DFT results

LDA run on Cd3SeTe2 [Imm2, #44] finished: mean electron effective mass = 0.05 electron masses
r2SCAN run on Al2TaNbO8 [Pnc2], -0.75% biaxial strain in the (100) plane (remark: doubtful) finished: mean electron effective mass = 1.36 electron masses